compound  system  functional  surface energy γ [J/m2]
cation-ordered rock-salt Li3NbO4  (310) slab, LiO (out of Li3NbO4) termination above a half layer of Li4O4, Li2NbO3 (out of Li3NbO4) and Li2NbO3  DFT-r2SCAN  0.8